First-principles data

α-Al2O3 [R-3c, No. 167], substitutional P impurity at the Al site (PAl), charge +1, spin 1/2, about C3 symmetry by r²SCAN on HSE06 geometries (remark: this charge is never the stable one) -> sum of Al atomic spin populations 0.02 electrons, sum of O atomic spin populations 0.50 electrons, sum of P atomic spin populations 0.48 electrons